Calculated properties

Crystal, Space group, System, Method, Remark, Result
"thermal ALD of Mo3Si on Si-terminated Mo3Si(110) using MoCl4, SiCl4 and H2 in sequence", -, "doses: 10 Pa for 2 s then 100 Pa for 10 s then 100 Pa for 10 s, with 5 s purges", a mean-field microkinetic model on rev-vdW-DF2 (worse than guessing on published processes), "this model missed its lab check; no growth of Mo3Si; that may be false, as this functional puts deposition too far uphill", net per-cycle Mo growth at 100 °C 0.037 atoms/nm²; net per-cycle Si growth at 100 °C 0.012 atoms/nm²
AlCpCl adsorbed on Al/Sc-terminated Al3Sc(111), -, -, rev-vdW-DF2, "some starts fell apart, so it may be short-lived", d_min(Al_ads-Al_surf) 2.57 Å; closest Al(ads)–Sc(surf) contact 2.98 Å; closest C(ads)–Sc(surf) contact 2.74 Å; closest Cl(ads)–Sc(surf) contact 2.68 Å; largest C-C bond length inside the adsorbate 1.47 Å; Al-C bond length of the adsorbed species 2.07 Å
amorphous SiO2 with 4.1 OH per nm², -, "reaction O-H* + IiPr → O* and (IiPr·H)* (IiPr = 1,3-diisopropylimidazol-2-ylidene), 1.45 nm² cell, gas at 10 Pa", transition-state theory on optB88-vdW//r2SCAN+rVV10, "r2SCAN+rVV10 missed its lab check on sticking probabilities; no saddle was found; one patch of a glass that a learned potential made; the product can fall back, so it assumes a further step that takes 1 s; the reference surface relaxed to a lower form; the slab has a lower form", "log10 of the net turnover frequency in s⁻¹ at 150 °C, neglecting competing reactions 4.3; log10 of the net turnover frequency in s⁻¹ at 250 °C, neglecting competing reactions 4.3; log10 of the net turnover frequency in s⁻¹ at 350 °C, neglecting competing reactions 4.2; log10 of the net turnover frequency in s⁻¹ at 450 °C, neglecting competing reactions 3.3"
NbBr5, Pnma, -, optB88-vdW//rev-vdW-DF2, not checked against measurements, "Gibbs energy of formation, harmonic approximation, 200 °C, Br2 pressure 1 bar, from solid Nb -0.895 eV atom⁻¹; Gibbs energy of formation, harmonic approximation, 300 °C, Br2 pressure 1 bar, from solid Nb -0.833 eV atom⁻¹; Gibbs energy of formation, harmonic approximation, 400 °C, Br2 pressure 1 bar, from solid Nb -0.771 eV atom⁻¹"
amorphous In-Ga-Zn oxide (In:Ga:Zn = 2:1:1), -, "In atom (bonded to 5 O at 2.08 to 2.33 Å), defect-free, quenched sample 5", HSE06 on r2SCAN geometries, "such values missed their lab check, which had only other elements; a learned potential made the glass; the sign means little, as η is near 1", indium-115 quadrupolar coupling C_Q -147 MHz
"aqueous conversion of [Fe(NO3)2(H2O)4]⁺ (octahedral, sextet, ligand bound by 2 O) to [Fe(NO3)2(H2O)4]⁺ (dodecahedral, sextet, ligand bound by 4 O)", -, "ligand, in any protonation state: nitrate", ωB97M-V/SMD//B3LYP-D4 with no outer waters, not checked against measurements, standard Gibbs energy change at 25 °C 2.0 kJ/mol
"polar orthorhombic (Pca2_1) Hf0.5Zr0.5O2, Gd on 6.25% of cation sites, Sc on 6.25% of cation sites, compensating O vacancies on 3.12% of O sites", -, "fully relaxed, one Hf14Zr14Gd2Sc2O62 SQS, uniform shift-across (SA) switching path through Pbcm, O passing through the cation planes", GGA-PBEsol, not checked against measurements; the polar phase is strongly distorted, ferroelectric switching barrier 158.9 meV per formula unit; E_reversed − E_initial (dopants fixed in place) 31.6 meV per formula unit; Psp (half the switching charge along c) 72.8 μC cm⁻²
Si, -, "Cd_{Si} defect, charge 0, spin 1, about C3v symmetry, nucleus: Si with 3 Si at 2.33 Å and 1 Cd at 2.47 Å, 4.18 Å from the atom with the most spin", PBEsol on HSE06 geometries, "the ground state is unsure; rough, as it's sensitive to the k-mesh; the isotropic part lacks core polarization", ²⁹Si a_iso 5.93 MHz; anisotropic ²⁹Si hyperfine constant b (A∥ = a + 2b) 0.77 MHz
"bare W(110) vs. amorphous Si3N4 (4.3 nm⁻² NH2, 4.3 nm⁻² NH)", -, "initial uptake of Hf(NO3)4 after the inhibitor acetic acid (100 Pa; a layer with a one-molecule gap in each cell wherever it stays), precursor pressure of 10 Pa", transition-state theory on rev-vdW-DF2//r2SCAN+rVV10 (no better than guessing on published processes), "this method missed its lab check on sticking probabilities; first steps on ideal surfaces, not a film's selectivity; one patch of a glass that a learned potential made; the limits are for a further step that takes 1 s or no time; the slab has a lower form; this approach missed its lab check on selectivity; uptake on W(110) is rough", "lower bound on log10 of the ratio of uptake rates, W(110) to Si3N4, at 350 °C 7.6; upper limit of log10 of the uptake rate on W(110) over that on Si3N4 at 350 °C 9.0"
bare ruthenium(0001), -, "full inhibitor layer of FC6H4NH2 (bound by FC6H4NH2 → C6H5NF* + ½ H2), supercell area 1.57 nm², surface density 2.5 molecules per nm²", r2SCAN+rVV10, this method missed its lab check on layers' densities and losses, mean ΔEr per molecule -2.17 eV; re-adsorption reaction energy of the least strongly bound molecule -0.95 eV
surface-fluorinated bixbyite In2O3(111) (F coverage: 3.4 atoms/nm²), -, "reaction In(hfac)* + F* + Hhfac(g) → In(hfac)2* + HF(g) at a top In atom (originally bonded to 3 O and 3 F), cell area 1.78 nm²", r2SCAN+rVV10, not checked against measurements; a state may be metastable, energy of reaction for ligand uptake 0.24 eV
the reaction Rh(cod)(Cp)* → Rh(cod)* + (Cp)* on Rh(111) precovered with 3.8 NH per nm², -, "1.57 nm² cell, cod: 1,5-cyclooctadiene", rev-vdW-DF2, "this method missed its lab check on clean surfaces' barriers; only an estimate, as no saddle converged", reaction barrier measured from the adsorbed reactant 0.83 eV
wurtzite InN, P63mc, "P on In's site, charge +2, no free-carrier scattering, 1e20 defects/cm³, averaged over directions", r2SCAN + T-matrix and Boltzmann transport, this method missed its lab check on dopants that give free carriers; the defect's scattering is probably a little low, lattice thermal conductivity κL at 200 K 80.0 W/(m·K); lattice thermal conductivity κL at 400 K 42.7 W/(m·K); lattice thermal conductivity κL at 600 K 29.9 W/(m·K)
bare copper(111), -, "H2 adsorbed on a full inhibitor layer of iodoethane (bound by EtI → C2H5* + I*; 2.7 per nm²), supercell area of 1.48 nm²", RPBE//r2SCAN+rVV10, r2SCAN+rVV10 missed its lab check on layers' densities and losses, molecular adsorption energy (negative if bound) 0.03 eV
Zn-Ta co-doped wurtzite AlN with 4.17% Zn and 2.08% Ta on the cation sites, -, "relaxed lattice parameters and positions (zero stress), one Al45Zn2TaN48 SQS, no configurational averaging", LDA, the same calculation in r2SCAN+rVV10 missed its lab check, "ε∞,⊥ 4.64; ε∞,∥ 4.90"
monolayer Bi2Se3 supported on a monolayer of polar α-phase In2Se3, -, "(1×1)/(1×1) heterostructure, polar layer lattice-matched by strain and polarized away from the Bi2Se3 on its six-coordinate side", rev-vdW-DF2, not checked against measurements, Eb 19.51 meV Å⁻²; interlayer spacing d (between the facing atomic planes) 2.690 Å
amorphous InGaZnO4 with 6.9 OH per nm², -, "C atom (bonded to 3 F and C; one of 2 alike) of intact adsorbed hexafluoroacetylacetone (enol), coverage 0.86 per nm²", PBEsol ΔSCF on r2SCAN+rVV10 geometries, "not checked against measurements; one small patch, and a learned potential made the glass; the surface is metastable, as it has a lower form; at best metastable, as a reacted form is lower; a bond of the surface opens", "C 1s binding energy shift relative to gas-phase Hhfac (C bonded to 3 F and C, at 1.32, 1.34, 1.35 and 1.54 Å from its heavy neighbors) -1.55 eV"
gas-phase dissociative ionization e⁻ + GaMe2(SiH3) → GaMe2⁺ + SiH3 + 2 e⁻, -, -, CCSD(T)//ωB97X-D3(BJ), not checked against measurements, "Eth (thermochemical, 0 K) 8.93 eV"
w-AlN:Gd with Gd at 33.3% of cation sites, -, "(0001) film, -3% biaxial strain, one Al32Gd16N48 SQS", LDA, not checked against measurements, piezoelectrically stiffened longitudinal sound velocity along the c axis 7.14 km/s
reaction Ti(N(CH3)2)2Cl* → Ti(N(CH3)2)2* + Cl* on Si-terminated C54-TiSi2(111), -, -, optB88-vdW//rev-vdW-DF2, this method puts whole depositions too far uphill, ΔE_rxn (species adsorbed separately) 0.53 eV
trigonal LiNbO3, -, "Cu_{i} defect, each chemical potential set to the energy per atom of the pure element", HSE06, a lower state may be missing; the guest may have taken a host atom's site; not checked against measurements, defect formation energy at the valence band maximum (q = 0) 2.96 eV
amorphous HfO2 surface with an OH density of 6.7 nm⁻², -, "reaction O-[C6H11]* + HfCp(NMe2)3 → O-Hf(C5H5)(NMe2)2* + [C6H11]NMe2 (HfCp(NMe2)3 = (cyclopentadienyl)tris(dimethylamido)hafnium) at a full inhibitor layer of 3-hexyne (bound by hexyne + H* → C6H11*; 2.5 per nm²), less one molecule per cell,, A = 1.19 nm², P = 10 Pa", transition-state theory on optB88-vdW//r2SCAN+rVV10, not checked against measurements; an unconfirmed saddle; one patch of a glass that a learned potential made; with estimated vibrations, "log k (base 10, k in s⁻¹) for the surface reaction from the adsorbed state at 250 °C -3.8"
interface-adjacent O vacancy in the Al2O3/In0.5Ga0.5As(001) heterostructure with a cation-terminated In0.5Ga0.5As surface, -, "0.8 Å into the amorphous Al2O3 from interface 2, the lower cation-terminated (001) face of In0.5Ga0.5As against Al2O3, at a site bonded to 1 Al + 1 Ga + 1 In, Fermi level at the VBM of In0.5Ga0.5As, against O2 molecules", HSE06, one site in one model; includes a wider rearrangement of the stack; a lower structure may be missing; not checked against measurements, ΔHf (q = +2) 4.14 eV
orthorhombic Hf0.5Zr0.5O2 sandwiched between W(001) electrodes with 6.0 additional O atoms/nm², -, Zr atom (bonded to 7 O at 1.99 to 2.52 Å; 3.1 Å into the orthorhombic Hf0.5Zr0.5O2 from the electrode's outer plane that the polarization points towards) in a stack, PBEsol ΔSCF on r2SCAN geometries, "atoms' shifts narrowly missed their lab check; one small model of the interface; the stack has a lower, rebuilt form; a final state screened by an electron from the metal, up to 1 eV under the poorly screened one; the oxide's binding energies are probably too high", shift in Zr 3d core-electron binding energy (CEBE) on going from ZrF4 gas (vacuum-level zero) to the solid (Fermi-level zero) -9.40 eV